[TPSS] Sn2SiGe3 (P3m1, No. 156): heat of formation = 0.09 eV atom⁻¹